{"compound": "indium gallium scandium oxide InGaSc2O6", "space_group": "Cm", "method": "MACE-MPA-0 (machine-learned potential)", "V/N [Å^3/atom]": 12.5}